Calculated properties

DFT-PBE run on γ''-Ni3Nb (I4/mmm, tetragonal) finished: formation energy per atom = -0.31 eV atom⁻¹; vs experiment: Ni3Nb (δ): formation enthalpy -130 kJ/mol
PET-OMat-S (machine-learned potential) run on Co4Ge7Si (C2) finished: formation energy per atom = -0.18 eV atom⁻¹
DFT-PBE run on hexagonal Zr2Mn12GaSn11 (P-6m2, hexagonal) finished: formation energy per atom = -0.10 eV atom⁻¹
RPBE run on rhombohedral ordered Hg0.5Zn0.5Se0.5Te0.5 (R3m, rhombohedral) finished: formation energy per atom = -0.43 eV atom⁻¹
DFT (LDA) run on monoclinic In2Al4P3As3 (Cm, monoclinic) (remark: doubtful: it includes the strain energy of another functional's geometry) finished: formation energy per atom = -0.42 eV atom⁻¹
PW91 run on hexagonal WS3 (tungsten trisulfide) (P6/mmm, hexagonal) (remark: doubtful: it includes the strain energy of another functional's geometry) finished: formation energy per atom = -0.05 eV atom⁻¹
WC run on orthorhombic Ti2CdPb (Pmmm, orthorhombic) finished: formation energy per atom = 0.01 eV atom⁻¹
DFT-PBE run on tetragonal ordered AlAs0.5Sb0.5 (P-4m2, tetragonal) finished: formation energy per atom = -0.30 eV atom⁻¹
MACE-MPA-0 (machine-learned potential) run on rhombohedral Ag3Cu3Sn2 (R-3m, rhombohedral) finished: formation energy per atom = 0.07 eV atom⁻¹
DFT-r2SCAN run on tetragonal ZnCdSnO3 (P4mm, tetragonal) (remark: doubtful: it includes the strain energy of another functional's geometry) finished: formation energy per atom = -1.10 eV atom⁻¹
DFT-PBEsol run on antiperovskite Cr3GaN finished: formation energy per atom = -0.37 eV atom⁻¹
SevenNet-0 (machine-learned potential) run on monoclinic SnMgO2 (Cm, monoclinic) (remark: doubtful: it includes the strain energy of another functional's geometry) finished: formation energy per atom = -1.84 eV atom⁻¹
SevenNet-0 (machine-learned potential) run on ZrTaC (R3m) finished: formation energy per atom = -0.64 eV atom⁻¹
r²SCAN+rVV10 run on rhombohedral InSbTe3 (R3m, rhombohedral) (remark: doubtful: it includes the strain energy of another functional's geometry) finished: formation energy per atom = -0.25 eV atom⁻¹
DFT-PBE run on tetragonal NaCuTiN2 (P-4m2, tetragonal) (remark: doubtful: it includes the strain energy of another functional's geometry) finished: formation energy per atom = -0.60 eV atom⁻¹
DFT (LDA) run on Cs2TlBiCl6 (Fm-3m) (remark: doubtful: it includes the strain energy of another functional's geometry) finished: formation energy per atom = -1.54 eV atom⁻¹
PET-OMat-S+D3(BJ) (machine-learned potential) run on orthorhombic In2Ga4AlAs7 (Imm2, orthorhombic) finished: formation energy per atom = -0.26 eV atom⁻¹
PET-MAD-S 1.6 (machine-learned potential) run on MgZnGeSb2 (P-6m2) finished: formation energy per atom = -0.01 eV atom⁻¹
DFT-PBEsol run on rhombohedral PtMgO2 (R-3m, rhombohedral) finished: formation energy per atom = -1.50 eV atom⁻¹
DFT-PBE run on tetragonal AgLu2Ge2 (P4/mbm, tetragonal) finished: formation energy per atom = -0.64 eV atom⁻¹
PET-OMat-S (machine-learned potential) run on hexagonal Ag4InGe (P-6m2, hexagonal) finished: formation energy per atom = 0.07 eV atom⁻¹
DFT-PBE run on orthorhombic K2Zn3P2Br2 (Ima2, orthorhombic) finished: formation energy per atom = -0.74 eV atom⁻¹
PET-MAD-S 1.6 (machine-learned potential) run on rhombohedral PbCd3Te4 (R3m, rhombohedral) finished: formation energy per atom = -0.50 eV atom⁻¹
DFT-PBE run on rhombohedral TiBiFe2O6 (R3, rhombohedral) finished: formation energy per atom = -1.65 eV atom⁻¹
DFT-PBEsol run on orthorhombic In5AlAs4P2 (Pmm2, orthorhombic) finished: formation energy per atom = -0.24 eV atom⁻¹
DFT-PBE run on orthorhombic Zr3NbN4 (Imma, orthorhombic) finished: formation energy per atom = -1.56 eV atom⁻¹
MACE-MPA-0 (machine-learned potential) run on tetragonal ordered Zr0.75Ti0.25Se2 (I-42m, tetragonal) finished: formation energy per atom = -1.02 eV atom⁻¹
DFT-PBEsol run on orthorhombic GeSiCSn (Pmm2, orthorhombic) finished: formation energy per atom = 0.41 eV atom⁻¹
PET-OMat-S (machine-learned potential) run on cubic SnS2 (tin disulfide) (Fd-3m, cubic) finished: formation energy per atom = -0.39 eV atom⁻¹; vs experiment: SnS2 (hexagonal, P-3m1): formation enthalpy -153.6 kJ/mol (298.15 K)
SCAN run on hexagonal V3Mn3Sn2 (P-6m2, hexagonal) (remark: doubtful: it includes the strain energy of another functional's geometry) finished: formation energy per atom = 0.01 eV atom⁻¹
DFT-PBE run on rhombohedral Ga5AlN6 (R3, rhombohedral) finished: formation energy per atom = -0.60 eV atom⁻¹
DFT (LDA) run on tetragonal AgInHf2O6 (P4/mmm, tetragonal) (remark: doubtful: it includes the strain energy of another functional's geometry) finished: formation energy per atom = -2.43 eV atom⁻¹